Calculated properties

Within ωB97M-V//ωB97X-D3(BJ), gaseous SiH(OEt)2 (name: diethoxohydridosilicon) (remark: not checked against measurements) is found to have a vertical ionization energy of 7.41 eV, an adiabatic ionization energy (AIE) of 6.04 eV, an EA_v of 0.47 eV, an adiabatic EA of 1.41 eV and an E(neutral) − E(anion) at the anion's equilibrium geometry of 2.11 eV. Within HSE06 on r²SCAN geometries, an O atom (neighbours Zn at 1.93 Å (which has 4 O), In at 2.07 Å (5 O), In at 2.16 Å (5 O); 2.56 Å from the defect) at interstitial H (charge -1; as H on metal; nearest metals In at 1.9 Å, Zn at 2.0 Å, In at 2.0 Å, Ga at 3.2 Å and In at 3.5 Å) in amorphous InGaZnO_x (In/Ga/Zn molar ratio 4/1/1) (remark: such values missed their lab check; a learned potential made the glass; usually not the lowest form at this charge; the sign means little, as η is near 1) is found to have a ¹⁷O quadrupolar coupling constant C_Q of 3.21 MHz and a quadrupole asymmetry parameter η of 0.87. An In atom (bonded to 5 O; to 6 O without the defect; 2.31 Å from the defect) at an O vacancy (charge +2; the missing O was bonded to 2 In and 2 Ga; nearest metals Ga at 2.3 Å, In at 2.3 Å, Ga at 2.6 Å, In at 2.6 Å and In at 3.4 Å) in amorphous InGaZnO_x (In/Ga/Zn molar ratio 4/2/3) was studied in DFT (r2SCAN) (remark: such values missed their lab check, which had only other elements; a learned potential made the glass), where its ¹¹⁵In NQCC (C_Q) equals -100 MHz and its quadrupole asymmetry parameter η equals 0.28. the reaction of adsorbed AlF with adsorbed H to form adsorbed Al and adsorbed HF on Al-terminated Al3Ti(110) was studied in RPBE//rev-vdW-DF2 (remark: this method puts whole depositions too far uphill), where its ΔE of reaction with adsorbates at infinite separation equals 1.47 eV. the reaction SiClI(a) → SiCl(a) + I(a) on δ-Ni2Si(100), Ni termination, b < a < c axis convention was studied in rev-vdW-DF2 (remark: this method missed its lab check; an adsorbate has partly split; the saddle has no imaginary mode on a rigid slab), where its E_a from the adsorbed reactant equals 0.44 eV. Within optB88-vdW//rev-vdW-DF2, the reaction Ir(Me-amd)(CO)* → Ir(CO)* + Me-amd* on Al/Ir-terminated IrAl(110) (Me-amd: N,N'-dimethylacetamidinate) (remark: the same calculation in rev-vdW-DF2 missed its lab check) is found to have an E_a from the adsorbed reactant of 0.47 eV. An O atom (bonded to 1 Ga and 2 Zn; 3.52 Å from the defect) at an O vacancy holding one H (charge +1; as H on metal; the missing O was bonded to 4 Zn; nearest metals Zn at 1.8 Å, Zn at 1.9 Å, Zn at 1.9 Å, Zn at 2.7 Å and Ga at 3.8 Å) in amorphous Ga-Zn oxide (Ga:Zn = 1:5) was studied in DFT (r2SCAN) (remark: not checked against measurements; a learned potential made the glass; without the cell's charged background, about 0.2 eV higher per unit of positive charge; with the core hole its sign may differ), where its ΔE_B(O 1s, initial state) with respect to the pristine-film O average equals -0.14 eV and its ΔE_B(O 1s, initial state) with respect to the same site in the defect-free cell equals 0.06 eV. Within DFT (r2SCAN), an O atom (neighbours Ga at 1.90 Å (which has 3 O), In at 2.14 Å (5 O), In at 2.14 Å (5 O); 2.89 Å from the defect) at interstitial H (charge -1; as H on metal; nearest metals Ga at 1.6 Å, In at 2.5 Å, Zn at 3.3 Å, Zn at 3.3 Å and In at 3.3 Å) in amorphous InGaZnO_x (In/Ga/Zn molar ratio 2/2/1) (remark: such values missed their lab check; a learned potential made the glass; usually not the lowest form at this charge) is found to have a ¹⁷O quadrupolar coupling constant C_Q of 5.24 MHz and a quadrupole asymmetry parameter η of 0.52. Ru(CH2CHCHCH2)(CO)2 + SiH2Cl2 → Ru(CH2CHCHCH2)(SiH2Cl)Cl(CO)2 (gas phase, oxidative addition) was studied in PBE0-D3(BJ)//ωB97X-D3(BJ) (remark: the same calculation in ωB97M-V missed its lab check on transition metals' reaction enthalpies), where its ΔH of reaction at 298 K equals -52.9 kJ mol⁻¹. A Ga atom (neighbours O at 1.82, 1.84, 1.85 and 1.85 Å; nearest metal Ga at 3.01 Å; 4.63 Å from the defect) at an O vacancy (charge +1; the missing O was bonded to 1 In and 2 Ga; nearest metals Ga at 1.9 Å, In at 2.2 Å, Ga at 2.4 Å, Ga at 3.4 Å and Ga at 3.7 Å) in amorphous In-Ga oxide (In:Ga = 1:5) was studied in DFT (r2SCAN) (remark: not checked against measurements; a learned potential made the glass; this method's Ga and In couplings were 30 to 70% too small in two measured radicals; the isotropic part lacks core polarization; this form is never the stable one in HSE06), where its ⁶⁹Ga isotropic hyperfine coupling constant equals 59.0 MHz, its principal ⁶⁹Ga hyperfine coupling constant of smallest magnitude equals 57.2 MHz, its intermediate-magnitude principal value of the ⁶⁹Ga hyperfine tensor equals 57.5 MHz and its principal ⁶⁹Ga HFCC (largest in magnitude) equals 62.3 MHz. Within LAK on r²SCAN geometries, a Zn atom (bonded to 4 O; 3.48 Å from the defect) at an O vacancy holding one H (charge -1; as H on metal; the missing O was bonded to 4 Zn; nearest metals Zn at 1.6 Å, Zn at 1.8 Å, Zn at 1.9 Å, Zn at 2.1 Å and Zn at 2.9 Å) in amorphous Ga-Zn oxide (Ga:Zn = 1:2) (remark: such values missed their lab check; a learned potential made the glass; it may ionize in a larger cell; metals trap two of the electrons, and in HSE06 such forms are almost never as stable as charge +1) is found to have a ⁶⁷Zn quadrupole coupling constant (C_Q) of 9.6 MHz. Within HSE06 ΔSCF, a Hf atom (bonded to 6 O at 1.95 to 2.39 Å and 1 H at 1.97 Å; bonded to the added H; 1.4 Å into the orthorhombic Hf0.5Zr0.5O2 from the interface) at interstitial H (charge -1; 1.1 Å into the orthorhombic Hf0.5Zr0.5O2 from the interface) in a stack of orthorhombic-phase (100) Hf0.5Zr0.5O2 on top of a-SiO2 (remark: atoms' shifts narrowly missed their lab check; one small model of the interface; the alloy is an ordered stand-in; the frozen core made Hf's shifts 21% too large in test molecules) is found to have a Hf 4f binding energy shift with respect to the same atom without the defect of -0.44 eV. Slip by 1/2[110] on (001) in BN [F-43m] (between atomic planes 0.90 Å apart) was studied in LDA on r²SCAN geometries (remark: not checked against measurements), where its γ_us (normal relaxation only) equals 14229 mJ/m². Within r²SCAN+rVV10, the reaction Si-H + H2 → Si-H + H2 of one molecule with one Si-H bond in hydrogenated amorphous silicon, with 10% H (modelled as H12Si108) (at one 1.49 Å bond picked for a low transition state, with the attacked Si bonded to 2 H and 2 Si, and the leaving H to 1 Si, before the molecule comes) (remark: a learned potential made the glass) is found to have a Bader charge on the attacked Si atom of 1.36 e and a Bader charge on the leaving H atom of -0.65 e. the Cl_O substitutional defect in an Mo(110)/amorphous Al2O3/Mo(110) metal-insulator-metal stack (1.8 Å from the terminating plane of the electrode at interface 1, local bonding 1 Al + 3 Mo, density per area 8.9×10¹³ cm⁻²) was studied in LAK (remark: one site in one model; includes another atom's leaving its site; includes a wider rearrangement of the stack; only its sign was checked against measurements), where its ΔΦ_B,n (> 0 when the effective work function increases) equals -0.64 eV. Within rev-vdW-DF2, an ordered monolayer of the alcohol C4H10O (R-OH → RO* + ½ H2, R = butyl) on (0001) face of bare cobalt (3.81 molecules/nm², 1 per cell) is found to have a number of gauche defects in the tails of 0 per cell, a ⟨N_bonds⟩ (molecule–surface) of 3 per molecule and an average O–Co bond length (molecule–surface) of 1.99 Å. The reaction SiMe3(NMe2) → SiMe3* + NMe2* (opening one of the surface's Si-O bonds; SiMe3(NMe2) = (dimethylamino)trimethylsilane) on α-cristobalite SiO2(101) surface with 4.9 OCH3 groups per nm² (supercell area of 1.63 nm²) was studied in rev-vdW-DF2//r²SCAN+rVV10 (remark: r2SCAN+rVV10 missed its lab check on barriers; a lower path may exist; a lower, reacted state exists), where its activation energy E_a referenced to the adsorbed state equals 3.25 eV. a single Cu adatom at a B step (with a triangular microfacet) of Rh(111) was studied in r²SCAN+rVV10 (remark: the slab's magnetism may be an artefact), where its step attachment energy at the ascending step edge, relative to the terrace (negative if bound to the step) equals -0.716 eV. (cyclopentadienyl)tris(dimethylamido)hafnium adsorbed on a full inhibitor layer of ethanol (bound by EtOH → C2H5O* + ½ H2; 4.7 per nm²), less one molecule per cell, on bare Cu(111) (1.48 nm² cell) was studied in r²SCAN+rVV10 (remark: the inhibitors move aside, over an unknown barrier), where its shortest distance from the molecule's H to the surface's Cu equals 2.44 Å, its elevation of the precursor's Hf above the highest non-hydrogen atom of the undisturbed layer equals 2.8 Å and its Q_Bader(adsorbate) equals -0.01 e. Within DD-RSH-CAM, a B substitutional on S in Ge4SSe3 [P-1, No. 2] (chemically ordered alloy) is found to have a nearest-neighbour B–Ge distance, charge state +1 of 2.02 Å, a Δr(B) from the lattice site, q = +1 of 1.15 Å, a nearest-neighbour B–Ge distance, charge state -1 of 2.11 Å, a Δr(B) from the lattice site, q = -1 of 0.23 Å, a nearest-neighbour B–Ge distance, charge state -2 of 2.11 Å and a Δr(B) from the lattice site, q = -2 of 0.21 Å. HfPtGa [P-62c] (r2SCAN structure) was studied in DFT (PBEsol), where its specific Sharvin conductance, (0001) plane equals 0.327 ×10¹⁵ S/m², its specific Sharvin conductance, (10-10) plane equals 0.119 ×10¹⁵ S/m², its specific Sharvin conductance, (11-20) plane equals 0.124 ×10¹⁵ S/m² and its specific Sharvin conductance, (10-11) plane equals 0.231 ×10¹⁵ S/m². W on Pt's site in PtSi [Pnma] was studied in DFT (PBEsol) (remark: not checked against measurements; the crystal distorts easily, so it may depend on the cell), where its defect formation energy relative to the lowest-energy W site at the Pt-rich limit where a native defect becomes spontaneous equals 0.00 eV, its defect formation energy relative to the lowest-energy W site at the Si-rich limit where a native defect becomes spontaneous equals 0.00 eV and its defect formation energy relative to the lowest-energy W site, with chemical potentials halfway between their extremes equals 0.00 eV. Within hybrid DFT (HSE06), an Al atom (bonded to 4 O at 1.76 to 1.78 Å; 5.1 Å into the amorphous Al2O3 from the interface) in a stack of amorphous Al2O3 on amorphous Si3N4 (remark: one small model of the interface) is found to have a ground-state intrinsic atomic orbital (IAO) charge on the aluminum atom of 1.34 e. Within RPBE-D3//r²SCAN+rVV10, AlMe2Cl adsorbed on bare monoclinic WO3(001) (coverage 0.92 per nm², intact) (remark: not checked against measurements; counts from the monomer, though the vapour can be largely dimers; at best metastable, as a reacted form is lower in r2SCAN+rVV10) is found to have an electronic adsorption energy ΔE_ads, exothermic negative of -1.13 eV. Within optB88-vdW on rev-vdW-DF2 geometries, an ordered monolayer of the amine C12H27N (R-NH2 → RNH2*, R = dodecyl) on bare TiN(100) (4.48 molecules per nm², 2 per cell) (remark: this kind of calculation missed its lab check; such changes were mostly too negative; noisy by about 0.05 eV) is found to have a Φ_coated − Φ_uncoated of -1.65 eV. Within PBE0-D3(BJ)//ωB97X-D3(BJ), the appearance of I⁺ from gaseous RuO2I2 under electron impact (co-products: RuO2I + 2 e⁻) (remark: not checked against measurements; includes a large, rough spin-orbit shift) is found to have a thermodynamic threshold (T = 0 K) of 11.99 eV. the reaction Ni(iPr-dad)* → Ni* + iPr-dad* on Ni/Si-terminated NiSi(111) (iPr-dad: 1,4-diisopropyl-1,4-diazabutadiene) was studied in optB88-vdW//rev-vdW-DF2 (remark: this method puts whole depositions too far uphill; the surface itself rearranges), where its ΔE of reaction with adsorbates at infinite separation equals -0.47 eV. Within HSE06 on r²SCAN geometries, an O vacancy holding one H (charge 0; as H on metal; the missing O was bonded to 4 Ga; nearest metals Ga at 1.6 Å, Ga at 2.0 Å, Ga at 2.2 Å, Ga at 2.2 Å and Ga at 3.3 Å) in Ga2O3 in the amorphous phase (remark: not checked against measurements; a learned potential made the glass; it may ionize in a larger cell; this form is never the stable one in HSE06) is found to have a standard deviation of the full EPR spectrum due to In, Ga and H hyperfine splittings of 90.3 mT, a residual In, Ga and H hyperfine-induced ESR width without the dominant nucleus (SD of the full spectrum about its centre) of 41.2 mT and a participation ratio P of the spin distribution (~180-atom cell, whole cell = 1) of 0.042. The reaction Mg* + F* + Sn(acac)2(g) → Mg(acac)* + SnF(acac)(g) at a top Mg atom (originally bonded to 5 F) on (110) surface of MgF2 (cell area 1.58 nm²) was studied in ωB97M-V//r²SCAN+rVV10 (remark: not checked against measurements), where its reaction energy of the ligand's uptake equals -0.60 eV. Within r²SCAN+rVV10, a slab model of the monoclinic Hf0.5Zr0.5O2 (001) surface (P21/c, free-standing, 6 cation layers) (Hf and Zr ordered on alternate planes, bare slab biaxially strained by +1.5%) (remark: the same calculation in HSE06 missed its lab check; the k-mesh can miss a band edge) is found to have an IE from the bulk valence band edge (higher-E_vac face) of 7.62 eV and an ionisation energy I from bulk E_v at the face with lower E_vac of 7.54 eV. Within HISS, an O vacancy with added H near the interface of La-doped HfO2/SiO2 on Si(001) (0.2 Å into the amorphous HfO2 from interface 2, the first interface of SiO2 with HfO2) (remark: one site in one model; includes a wider rearrangement of the stack; a lower structure may be missing; the passivant doesn't stay bonded at the defect; its depth differs with its charge; not checked against measurements) is found to have a H binding energy with respect to the isolated atom, Fermi energy at the valence-band edge of Si (positive if binding is favourable) of 2.52 eV and a binding energy relative to an isolated H atom with the Fermi level at Si midgap (positive = bound) of 1.82 eV. monoclinic ZrO2 with a (-201) twin boundary was studied in DFT (r2SCAN) (remark: not checked against measurements), where its work of separation relative to the crystal's relaxed free surfaces equals 1.84 J m⁻² and its ideal brittle fracture energy of the perfect lattice on the GB planes equals 3.31 J m⁻².